DFT results

N on O's site near the interface of amorphous HfO2 on amorphous InGaZn4O7, 0.7 Å into the amorphous HfO2 from interface 2, at a site bonded to 3 Hf by hybrid DFT (HSE06) (remark: one site in one model; a metastable level; this method missed its lab check) => transition level above valence band of amorphous InGaZn4O7 (0/-1) 2.10 eV, transition level below conduction band of amorphous InGaZn4O7 (0/-1) 0.37 eV, transition level above valence band of amorphous HfO2 (0/-1) 2.10 eV, transition level below conduction band of amorphous HfO2 (0/-1) 3.46 eV